DFT results

WOCl4 adsorbed on Si(111), with one H on each top Si atom, coverage 0.87 per nm², intact by r²SCAN+rVV10 (remark: the gap nearly closes, so it's sensitive to the cell and method) -> shortest nonbonded distance from adsorbate W to surface H 2.68 Å, largest change in W-Cl bond length on adsorption 0.009 Å, largest change in W-O bond length on adsorption -0.001 Å